{"compound": "reaction 7/2 [AlCl3]2(g) + ZrF4(g) + 21/2 H2(g) → ZrAl3(s) + 4 AlF(g) + 21 HCl(g)", "method": "RPBE//rev-vdW-DF2", "remark": "this method missed its lab check, putting depositions too far uphill", "electronic energy of reaction [eV]": 28.22, "free energy change of the reaction at 200 °C, 1 bar of each gas [eV]": 20.76, "free energy change of the reaction at 300 °C, 1 bar of each gas [eV]": 19.26, "free energy change of the reaction at 400 °C, 1 bar of each gas [eV]": 17.78}
{"compound": "MoI₄(g) + 4 BH₃(g) → Mo(s) + 4 BH₂I(g) + 2 H₂(g)", "method": "RPBE//rev-vdW-DF2", "remark": "this method missed its lab check, putting depositions too far uphill", "electronic energy of reaction [eV]": -1.52, "free energy change of the reaction at 200 °C, 1 bar of each gas [eV]": -2.18, "free energy change of the reaction at 300 °C, 1 bar of each gas [eV]": -2.29, "free energy change of the reaction at 400 °C, 1 bar of each gas [eV]": -2.41}
{"compound": "reaction Ir(C2H4)2Cp(g) + 16/5 N2H4(g) → Ir(s) + 32/5 HCN(g) + 9/2 H2(g) + 13/5 CH4(g)", "method": "rev-vdW-DF2", "remark": "this method missed its lab check, putting depositions too far uphill", "electronic energy of reaction [eV]": 3.69, "free energy change of the reaction at 200 °C, 1 bar of each gas [eV]": -4.27, "free energy change of the reaction at 300 °C, 1 bar of each gas [eV]": -5.60, "free energy change of the reaction at 400 °C, 1 bar of each gas [eV]": -6.94}
{"compound": "the reaction Ru(acac)3(g) + 1/2 H2(g) → Ru(s) + Hacac(g) + 2 CH2CO(g) + 5/2 C2H4(g) + CO2(g)", "system": "Hacac: acetylacetone (enol), acac: acetylacetonate", "method": "RPBE//rev-vdW-DF2", "remark": "this method missed its lab check, putting depositions too far uphill", "electronic energy of reaction [eV]": 2.13, "free energy change of the reaction at 200 °C, 1 bar of each gas [eV]": -2.28, "free energy change of the reaction at 300 °C, 1 bar of each gas [eV]": -3.12, "free energy change of the reaction at 400 °C, 1 bar of each gas [eV]": -3.94}
{"compound": "reaction ZrCp2Cl2(g) + 5 SiHCl3(g) + 5 H2(g) → ZrSi2(s) + 3 SiCl4(g) + 5 C2H4(g) + 5 HCl(g)", "method": "RPBE//rev-vdW-DF2", "remark": "this method missed its lab check, putting depositions too far uphill", "electronic energy of reaction [eV]": 4.41, "free energy change of the reaction at 200 °C, 1 bar of each gas [eV]": 3.17, "free energy change of the reaction at 300 °C, 1 bar of each gas [eV]": 2.80, "free energy change of the reaction at 400 °C, 1 bar of each gas [eV]": 2.45}
{"compound": "reaction HfCl₄(g) + 3/2 Si₂H₆(g) → HfSi(s) + 2 SiCl₂(g) + 9/2 H₂(g)", "method": "RPBE//rev-vdW-DF2", "remark": "this method missed its lab check, putting depositions too far uphill", "electronic energy of reaction [eV]": 3.63, "free energy change of the reaction at 200 °C, 1 bar of each gas [eV]": 1.19, "free energy change of the reaction at 300 °C, 1 bar of each gas [eV]": 0.73, "free energy change of the reaction at 400 °C, 1 bar of each gas [eV]": 0.27}
{"compound": "the reaction Sc(N(CH3)2)3(g) + 3 SiH2I2(g) → ScSi(s) + 2 SiHI3(g) + 3 CH3NCH2(g) + 7/2 H2(g)", "method": "optB88-vdW//rev-vdW-DF2", "remark": "this method missed its lab check, putting depositions too far uphill", "electronic energy of reaction [eV]": 2.75, "free energy change of the reaction at 200 °C, 1 bar of each gas [eV]": -0.44, "free energy change of the reaction at 300 °C, 1 bar of each gas [eV]": -0.99, "free energy change of the reaction at 400 °C, 1 bar of each gas [eV]": -1.55}
{"compound": "the reaction 2 Ni(iPr-dad)2(g) + 3 Al(CH3)3(g) → Ni2Al3(s) + 11 CH3CCH(g) + 8 HCN(g) + 39/2 H2(g)", "system": "iPr-dad: 1,4-diisopropyl-1,4-diazabutadiene", "method": "RPBE//rev-vdW-DF2", "remark": "this method missed its lab check, putting depositions too far uphill", "electronic energy of reaction [eV]": 31.96, "free energy change of the reaction at 200 °C, 1 bar of each gas [eV]": 3.78, "free energy change of the reaction at 300 °C, 1 bar of each gas [eV]": -1.00, "free energy change of the reaction at 400 °C, 1 bar of each gas [eV]": -5.82}
{"compound": "reaction Ni(EtCp)2(g) + 3/2 AlI3(g) → NiAl(s) + 1/2 AlI(g) + 7 C2H2(g) + 4 HI(g)", "method": "RPBE//rev-vdW-DF2", "remark": "this method missed its lab check, putting depositions too far uphill", "electronic energy of reaction [eV]": 17.70, "free energy change of the reaction at 200 °C, 1 bar of each gas [eV]": 9.89, "free energy change of the reaction at 300 °C, 1 bar of each gas [eV]": 8.51, "free energy change of the reaction at 400 °C, 1 bar of each gas [eV]": 7.12}
{"compound": "reaction 5 MoH2Cp2(g) + 3 SiHCl3(g) + 3 H2(g) → Mo5Si3(s) + 10 CpH(g) + 9 HCl(g)", "method": "optB88-vdW//rev-vdW-DF2", "remark": "this method missed its lab check, putting depositions too far uphill", "electronic energy of reaction [eV]": 5.33, "free energy change of the reaction at 200 °C, 1 bar of each gas [eV]": -0.64, "free energy change of the reaction at 300 °C, 1 bar of each gas [eV]": -1.95, "free energy change of the reaction at 400 °C, 1 bar of each gas [eV]": -3.22}
{"compound": "reaction NiCp2(g) + 10 O2(g) → Ni(s) + 10 CO2(g) + 5 H2(g)", "method": "RPBE//rev-vdW-DF2", "remark": "this method missed its lab check, putting depositions too far uphill", "electronic energy of reaction [eV]": -40.98, "free energy change of the reaction at 200 °C, 1 bar of each gas [eV]": -43.41, "free energy change of the reaction at 300 °C, 1 bar of each gas [eV]": -43.80, "free energy change of the reaction at 400 °C, 1 bar of each gas [eV]": -44.22}
{"compound": "reaction WCl₆(g) + 2 (CH₃)₂NNH₂(g) → W(cr) + 2 CH₃NCH₂(g) + N₂(g) + 6 HCl(g)", "method": "r2SCAN+rVV10//rev-vdW-DF2", "remark": "this method missed its lab check, putting depositions too far uphill", "electronic energy of reaction [eV]": 2.62, "free energy change of the reaction at 200 °C, 1 bar of each gas [eV]": -2.43, "free energy change of the reaction at 300 °C, 1 bar of each gas [eV]": -3.31, "free energy change of the reaction at 400 °C, 1 bar of each gas [eV]": -4.19}
{"compound": "reaction CoH(PF3)4(g) + 2 SiH2I2(g) → CoSi2(s) + 4 PF3(g) + 1/2 H2(g) + 4 HI(g)", "method": "r2SCAN+rVV10//rev-vdW-DF2", "remark": "this method missed its lab check, putting depositions too far uphill", "electronic energy of reaction [eV]": 4.03, "free energy change of the reaction at 200 °C, 1 bar of each gas [eV]": -0.10, "free energy change of the reaction at 300 °C, 1 bar of each gas [eV]": -0.87, "free energy change of the reaction at 400 °C, 1 bar of each gas [eV]": -1.63}
{"compound": "reaction 1/2 [Cu(Me-amd)]2(g) + 1/2 CH3CH2OH(g) → Cu(s) + HMe-amd(g) + 1/2 CH3CHO(g)", "system": "HMe-amd: N,N'-dimethylacetamidine, Me-amd: N,N'-dimethylacetamidinate", "method": "RPBE//rev-vdW-DF2", "remark": "this method missed its lab check, putting depositions too far uphill", "electronic energy of reaction [eV]": -0.31, "free energy change of the reaction at 200 °C, 1 bar of each gas [eV]": -0.82, "free energy change of the reaction at 300 °C, 1 bar of each gas [eV]": -0.92, "free energy change of the reaction at 400 °C, 1 bar of each gas [eV]": -1.02}
{"compound": "reaction Co(acac)2(g) + 1/2 chd(g) → Co(s) + 9/2 C2H4(g) + 4 CO(g)", "system": "acac: acetylacetonate, chd: 1,3-cyclohexadiene", "method": "r2SCAN+rVV10//rev-vdW-DF2", "remark": "this method missed its lab check, putting depositions too far uphill", "electronic energy of reaction [eV]": 7.98, "free energy change of the reaction at 200 °C, 1 bar of each gas [eV]": 1.95, "free energy change of the reaction at 300 °C, 1 bar of each gas [eV]": 0.83, "free energy change of the reaction at 400 °C, 1 bar of each gas [eV]": -0.29}
{"compound": "reaction 11/8 Mo5Si3(s) + MoOCl4(g) → 21/8 Mo3Si(s) + 1/2 SiO2(s) + SiCl4(g)", "method": "RPBE//rev-vdW-DF2", "remark": "this method missed its lab check, putting depositions too far uphill", "electronic energy of reaction [eV]": -2.65, "free energy change of the reaction at 200 °C, 1 bar of each gas [eV]": -2.41, "free energy change of the reaction at 300 °C, 1 bar of each gas [eV]": -2.37, "free energy change of the reaction at 400 °C, 1 bar of each gas [eV]": -2.33}